Simulation summary

Formula  Theory  Remark  Result
Ti₂GaN(0001) on a Cu(110) substrate, lattice match 4  r²SCAN+rVV10  -  work of separation per unit area 4.25 J m-2; shortest nearest-neighbour distance across the interface 2.48 Å; work function difference (Ti₂GaN minus Cu) 0.382 eV
Pm-3m HfIr3(100) on Fm-3m HfN(100)  r²SCAN+rVV10  -  work of separation per unit area 4.31 J m-2; shortest nearest-neighbour distance across the interface 2.23 Å; work function difference (HfIr₃ minus HfN) 2.99 eV
interface between IrLu and Al₂O₃  r2SCAN  a learned potential made the glass; this method failed a lab check: effective work function on HfO₂  effective metal work function 3.71 eV
TlI(001) on a hexagonal BN(0001) substrate  r²SCAN+rVV10  -  work of separation per unit area 0.276 J m-2; shortest nearest-neighbour distance across the interface 3.50 Å; interface dipole Δ 0.337 eV
trigonal Si₃N₄(101̄0)/Bi₂TeO₆(010) heterojunction  r²SCAN+rVV10 with HSE06 band edges  -  valence band lineup (Si₃N₄ measured from Bi₂TeO₆) 1.25 eV; conduction band lineup (Si₃N₄ measured from Bi₂TeO₆) 4.42 eV
Pmmn Ag3Sn(100) on Pm-3m YPd3(111)  r²SCAN+rVV10  -  work of separation per unit area 2.62 J m-2; shortest nearest-neighbour distance across the interface 2.69 Å; work function difference (Ag₃Sn minus YPd₃) 0.364 eV
Pa-3 MgSe2(100) on Fm-3m PbTe(100)  r²SCAN+rVV10  -  work of separation per unit area 0.628 J m-2; shortest nearest-neighbour distance across the interface 2.96 Å; interface dipole Δ 0.342 eV
ZnSe(110)/SrZrN₂(101̄4) heterojunction  r²SCAN+rVV10 with HSE06 band edges  -  valence band lineup (ZnSe measured from SrZrN₂) -0.329 eV; conduction band lineup (ZnSe measured from SrZrN₂) 0.865 eV